1. tungsten (110) (clean starting surface, added oxygen coverage 10.6 nm⁻²), recoil ejection of W from the surface, out-of-plane outward kick to W, surface bonds 10 W-W and 3 W-O, 1.16 Å below the highest atom, 0.85 nm² cell, T 0 K: r²SCAN molecular dynamics (remark: not checked against measurements; the free atom's calculated spin isn't the real one's) residual outward Ek of escaped W (est., E_recoil = 17.97 eV) 1.49 eV